Calculated properties

r2SCAN + T-matrix and Boltzmann transport predicts that Si on Al's site in zinc-blende AlP (space group F-43m) (charge +1, no free-carrier scattering, 1e20 defects/cm³) (remark: this method missed its lab check on dopants that give free carriers) has a κ_lat at 300 K with the defects modeled as pure mass disorder of 106 W/(m·K).
PBEsol (partly with r2SCAN force constants) + T-matrix and Boltzmann transport gives a phosphorus dopant on a carbon site (P(C)) in 3C-SiC (space group F-43m) (defect charge +1, concentration 1e20 cm⁻³, carrier-phonon scattering not included) (remark: the same calculation in r2SCAN missed its lab check on dopants that give free carriers; the defect's scattering is probably a little low; may not be converged in the phonon mesh) a κ_L (300 K, defect IFC perturbation only) of 353 W/(m·K).
HSE06 (partly with r2SCAN force constants) + T-matrix and Boltzmann transport gives a silicon dopant on a gallium site (Si(Ga)) in zincblende GaAs (defect charge +1, concentration 1e20 cm⁻³, carrier-phonon scattering not included) (remark: the same calculation in r2SCAN missed its lab check on dopants that give free carriers) a κ_lat at 300 K with the defects modeled as pure mass disorder of 40.6 W/(m·K).
HSE06 (partly with r2SCAN force constants) + T-matrix and Boltzmann transport predicts that Na on In's site in zinc-blende InP (space group F-43m) (charge -2, no free-carrier scattering, 1e20 defects/cm³) (remark: the same calculation in r2SCAN missed its lab check on dopants that give free carriers; the defect's scattering is probably a little low) has a κ_L (300 K, defect IFC perturbation only) of 22.7 W/(m·K).
PBEsol (partly with r2SCAN force constants) + T-matrix and Boltzmann transport predicts that an antimony dopant on a gallium site (Sb(Ga)) in wurtzite GaN (charge state +2, free-carrier scattering neglected, defect concentration 1 × 10²⁰ cm⁻³, directionally averaged) (remark: the same calculation in r2SCAN missed its lab check on dopants that give free carriers; the defect's scattering is probably a little low) has a κ_L (300 K, defect IFC perturbation only) of 171 W/(m·K).
HSE06 (partly with r2SCAN force constants) + T-matrix and Boltzmann transport gives a silicon interstitial defect (Si(i)) in C (space group Fd-3m) (defect charge -1, spin moment 1 μ_B, phonon-electron scattering not included) (remark: the same calculation in r2SCAN missed its lab check on dopants that give free carriers; leaves out scattering by the defect's spin or reorientation; from a small supercell, whose images affect the defect strongly) a κ_L at 300 K with 1 × 10¹⁷ defects/cm³ of 2590 W/(m·K), a phonon thermal conductivity at 300 K and a defect density of 1 × 10¹⁸ cm⁻³ of 2380 W/(m·K), a 300 K lattice thermal conductivity at a defect density of 1E19 cm-3 of 1570 W/(m·K) and a κ_ph (T = 300 K, N_def = 1 × 10²⁰ cm⁻³) of 602 W/(m·K).
HSE06 (partly with r2SCAN force constants) + T-matrix and Boltzmann transport predicts that a phosphorus interstitial defect (P(i)) in wurtzite AlN (charge state -1, free-carrier scattering neglected, defect concentration 1 × 10²⁰ cm⁻³, directionally averaged) (remark: the same calculation in r2SCAN missed its lab check on dopants that give free carriers; the defect's scattering is probably a little low) has a 300 K lattice thermal conductivity with phonon MFPs boundary-limited to 20 nm of 24.4 W/(m·K), a 300 K lattice thermal conductivity with phonon MFPs boundary-limited to 100 nm of 43.3 W/(m·K) and a 300 K lattice thermal conductivity with phonon MFPs boundary-limited to 1000 nm of 60.0 W/(m·K).
PBEsol (partly with r2SCAN force constants) + Boltzmann transport (3- and 4-phonon and isotope scattering) gives ZnInGaO4 (space group R3m) (ordered model, averaged over directions) (remark: not checked against measurements; the real, disordered material conducts heat much less well) a 300 K lattice thermal conductivity with phonon MFPs boundary-limited to 20 nm of 5.47 W/(m·K), a 300 K lattice thermal conductivity with phonon MFPs boundary-limited to 100 nm of 9.84 W/(m·K) and a 300 K lattice thermal conductivity with phonon MFPs boundary-limited to 1000 nm of 16.7 W/(m·K).
HSE06 (partly with r2SCAN force constants) + T-matrix and Boltzmann transport predicts that Er substituting for In in InAs (neutral) (remark: the same calculation in r2SCAN missed its lab check) has a κ_L at 300 K with 1 × 10¹⁷ defects/cm³ of 27.2 W/(m·K), a phonon thermal conductivity at 300 K and a defect density of 1 × 10¹⁸ cm⁻³ of 26.7 W/(m·K), a 300 K lattice thermal conductivity at a defect density of 1E19 cm-3 of 23.3 W/(m·K), a κ_ph (T = 300 K, N_def = 1 × 10²⁰ cm⁻³) of 14.8 W/(m·K) and a phonon thermal conductivity at 300 K and a defect density of 1 × 10²¹ cm⁻³ of 7.25 W/(m·K).
HSE06 (partly with r2SCAN force constants) + T-matrix and Boltzmann transport predicts that Na on Ga's site in beta-Ga2O3 (space group C2/m) (octahedral Ga site, charge -2, no free-carrier scattering, 1e20 defects/cm³, averaged over directions) (remark: the same calculation in r2SCAN missed its lab check on dopants that give free carriers) has a κ_lat at 300 K with the defects modeled as pure mass disorder of 15.8 W/(m·K).
PBEsol (partly with r2SCAN force constants) + T-matrix and Boltzmann transport predicts that an aluminum interstitial defect (Al(i)) in diamond cubic Si (charge state +1, free-carrier scattering neglected) (remark: the same calculation in r2SCAN missed its lab check on dopants that give free carriers; from a small supercell, whose images affect the defect strongly) has a κ_L at 300 K with 1 × 10¹⁷ defects/cm³ of 131 W/(m·K), a phonon thermal conductivity at 300 K and a defect density of 1 × 10¹⁸ cm⁻³ of 130 W/(m·K), a 300 K lattice thermal conductivity at a defect density of 1E19 cm-3 of 122 W/(m·K), a κ_ph (T = 300 K, N_def = 1 × 10²⁰ cm⁻³) of 88.4 W/(m·K) and a phonon thermal conductivity at 300 K and a defect density of 1 × 10²¹ cm⁻³ of 43.8 W/(m·K).
PBEsol (partly with r2SCAN force constants) + T-matrix and Boltzmann transport predicts that P on Mg's site in MgO (space group Fm-3m) (charge +3, no free-carrier scattering, 1e20 defects/cm³) (remark: the same calculation in r2SCAN missed its lab check on dopants that give free carriers; the defect's scattering is probably a little low) has a κ_L (300 K, defect IFC perturbation only) of 42.1 W/(m·K).
PBEsol (partly with r2SCAN force constants) + T-matrix and Boltzmann transport gives a nickel dopant on an indium site (Ni(In)) in bixbyite In2O3 (space group Ia-3) (S6 site of the In sublattice, net charge +1, 1x10^20 defects per cm^3, ignoring scattering by free electrons and holes) (remark: the same calculation in r2SCAN missed its lab check on dopants that give free carriers; the change in the bonds probably reaches beyond the atoms calculated) a κ_lat at 300 K with the defects modeled as pure mass disorder of 12.5 W/(m·K).
PBEsol (partly with r2SCAN force constants) + T-matrix and Boltzmann transport gives a magnesium dopant on an aluminum site (Mg(Al)) in alpha-Al2O3 (charge state -1, free-carrier scattering neglected, defect concentration 1 × 10²⁰ cm⁻³, directionally averaged) (remark: the same calculation in r2SCAN missed its lab check on dopants that give free carriers) a κ_lat at 300 K with the defects modeled as pure mass disorder of 36.4 W/(m·K).
PBEsol (partly with r2SCAN force constants) + T-matrix and Boltzmann transport predicts that a copper interstitial defect (Cu(i)) in cubic AlAs (charge state +1, free-carrier scattering neglected) (remark: the same calculation in r2SCAN missed its lab check on dopants that give free carriers; the defect's scattering is probably a little low) has a κ_L at 300 K with 1 × 10¹⁷ defects/cm³ of 70.2 W/(m·K), a phonon thermal conductivity at 300 K and a defect density of 1 × 10¹⁸ cm⁻³ of 67.3 W/(m·K), a 300 K lattice thermal conductivity at a defect density of 1E19 cm-3 of 54.0 W/(m·K), a κ_ph (T = 300 K, N_def = 1 × 10²⁰ cm⁻³) of 27.7 W/(m·K) and a phonon thermal conductivity at 300 K and a defect density of 1 × 10²¹ cm⁻³ of 11.1 W/(m·K).
r2SCAN + T-matrix and Boltzmann transport gives an antimony dopant on a beryllium site (Sb(Be)) in α-BeO (charge state +1, free-carrier scattering neglected, defect concentration 1 × 10²⁰ cm⁻³, directionally averaged) (remark: this method missed its lab check on dopants that give free carriers) a κ_lat at 300 K with the defects modeled as pure mass disorder of 183 W/(m·K).